DFT results

Compound	Symmetry	System	Theory	Remark	Result
Sr₂Cu₂CoO₂Se₂	I4/mmm	-	HSE06	-	largest spin moment on one atom 2.608 μB
Mg₂Pb₃S₅	C2/m	neutral sulfur-on-lead antisite defect (site 2 of 2), vs. pure elements, 40 atoms/cell	LAK	doubtful: it includes the strain energy of another functional's geometry	formation energy 2.2 eV
ScHf₅C₆	-	(010)-oriented slab, t_film ≈ 10 Å, surface ∥ parent {110}_cubic, outermost Hf → Ta	r2SCAN	-	density of states within about 0.2 eV of the Fermi level 0.467 states/eV per atom
Nb₂Sn₃Pb	Fdd2	-	r2SCAN	-	formation energy -0.1 eV per atom
Cu₃VS₂Te₂	Cmm2	neutral vanadium-on-tellurium antisite defect, 32 atoms per supercell	r2SCAN	-	net spin moment of the cell 5 μB; largest spin moment on one atom 3.108 μB
YPd₃AuB	P6/mmm	hafnium-on-yttrium substitution (18-fold site), 1 in every 6 substituted	PET-OMAD-S (machine-learned potential)	-	substitution energy 1.5 eV
In₄GaAl₂As₇	P1	neutral vacancy on the arsenic sublattice (site 3 of 7), 28 atoms per supercell	HSE06	-	computed widest gap near the Fermi level 0.579 eV; computed gap between filled and empty levels 0.000 eV
LaRhPdSbAs	-	(100)-oriented slab, approximately 9 Å thick, indexed in the ordered unit cell, with Ir on the outermost Rh sites	HSE06	-	work function 4.2 eV
Sc₃MnAl₃Si₂	P-62m	-	PBEsol+DMFT	not the ground state	largest lasting moment of a d shell in the paramagnet 1.987 μB; largest instantaneous moment of a d shell 2.606 μB; mass enhancement of the quasiparticles 3.258
MgHg₃SeTe₃	Cm	-	MACE-MPA-0 (machine-learned potential)	-	volume 35 Å³ per atom
LaCoBC	P4/nmm	(100) surface, 9.3 Å film	PBEsol	-	density of states within about 0.2 eV of the Fermi level 0.704 states/eV per atom; spin polarisation near the Fermi level -45.23 %; largest spin moment on one atom 0.635 μB
Rb₂TcF₆	P-3m1	neutral fluorine interstitial, 27 atoms per supercell	r2SCAN+D3(BJ)	doubtful: the average over energy may be far from the value at the Fermi level itself, and can even change the other way	density of states within about 0.4 eV of the Fermi level 0.792 states/eV per atom
(0001) FeCuO₃ surface	R-3	4.5 Å thick film	LDA+U	not the ground state	largest spin moment on one atom 2.945 μB
(11-20) Cu₆Zn surface	R-3	10.1 Å thick film	HSE06	-	density of states within about 0.2 eV of the Fermi level 0.232 states/eV per atom
(010) Fr₂N₂Br surface	C2/m	5.0 Å thick film	r2SCAN	-	surface energy 0.2 J/m²
IrRh₃	Pm-3m	-	r2SCAN	-	computed band gap 0.0 eV